Simulation summary

## AsCuMg (11-20) [#156], slab thickness = 6.2 Å
DFT-LDA results
remark: doubtful: it includes the strain energy of another functional's geometry
surface energy: 0.84 J/m^2

## NiSi2TiV2 (11-20) [#166], slab thickness = 7.4 Å
HSE results
remark: doubtful: it includes the strain energy of another functional's geometry
surface energy: 1.37 J/m^2

## Mn2FeGa [F-43m], (110) surface, 6.0 Å film
BEEF-vdW results
remark: doubtful
E_vac − EF: 4.72 eV

## Al3Mg3RhSi2 (10-10) [#189], slab thickness = 17.4 Å
HSE results
remark: doubtful: it includes the strain energy of another functional's geometry
surface energy: 1.00 J/m^2